First-principles data

crystal, system, theory, remark, result
an intermediate of the gas-phase ligand exchange Co(CH2CHCH2)(CO)3 + Al(C2H5)3 → Co(C2H5)(CO)3 + Al(CH2CHCH2)(C2H5)2, "singlet, with both the old and the new bonds", ωB97M-V//ωB97X-D3(BJ), not checked against measurements, H − H(separated reactants) at 298 K 38.6 kJ mol⁻¹
"P-doped β-Ga2O3 (C2/m, 1.67% of Ga sites substituted, 6.3×10²⁰ cm⁻³)", "periodic array of neutral dopants, site beside 4 O, at the undoped r2SCAN lattice, site symmetry m, no spin-orbit coupling", LAK on r2SCAN geometries, the same calculation in HSE06 missed its lab check, calculated band-gap change ΔEg for jellium electron doping of the pure host to the same carrier concentration -0.007 eV; blue shift of the absorption edge of the undoped host at the same electron concentration in jellium 1.200 eV; optical effective mass for the same electron doping modelled by a uniform neutralising background instead of dopants 0.456 m0; unscreened plasma frequency of the undoped host with the same number of electrons in a jellium background 1.96 eV
"N vacancy near the Si3N4/Al0.25Ga0.75N interface, polar faces of Al0.25Ga0.75N", "1.5 Å into the amorphous Si3N4 from interface 1, the metal face, (0001), of Al0.25Ga0.75N against Si3N4, at a site bonded to 1 Ga + 2 Si, Fermi level at the VBM of Al0.25Ga0.75N, against N2 molecules", HISS, one site in one model; the defect moves or rebonds away from this site; not converged with the cell's size; not checked against measurements, E_form(q = +1) -0.52 eV; E_form(q = 0) 2.76 eV; E_form(q = -1) 5.48 eV
"Hf0.5Zr0.5O2:Si (polar orthorhombic, Pca2_1) with Si on 6.25% of cation sites and 1.56% of O sites vacant, the vacancies uncompensated", "stress-free, one quasi-random Hf15Zr15Si2O63 cell, uniform polarization reversal with the polar and spacer layers swapping roles", DFT (LDA), the same calculation in r2SCAN+rVV10 missed its lab check; real films switch at far lower fields, "intrinsic switching field from the maximum slope of the energy path, forward 28.2 MV/cm; backward-switching intrinsic Ec, from the steepest gradient of the energy–polarization path 13.6 MV/cm"